{"formula": "Ga3InBSb5", "sg": "R3m", "xc": "DFT-HSE06", "mean density of states in a window of roughly ±0.2 eV centred on EF [states/eV per atom]": 0.029}
{"formula": "SnC (tin carbide)", "sg": "P3m1", "case": "+1.6% biaxial strain in the (0001) plane", "xc": "DFT-HSE06", "calculated Eg [eV]": 1.43}